{"compound": "rhombohedral Rb₂PbW₃O₁₂ (rubidium lead tungsten oxide)", "space_group": "#166", "method": "r²SCAN", "E_form [eV atom⁻¹]": -2.12}
{"compound": "monoclinic Ti₃Ni₃PdAs₄ (titanium nickel palladium arsenide)", "space_group": "#6", "method": "r²SCAN", "E_form [eV atom⁻¹]": -0.75}
{"compound": "tetragonal Li₃TaO₄ (lithium tantalum oxide)", "space_group": "#139", "method": "r²SCAN", "E_form [eV atom⁻¹]": -2.65}
{"compound": "monoclinic Y₂C₂Te", "space_group": "#15", "method": "r²SCAN", "E_form [eV atom⁻¹]": -0.92}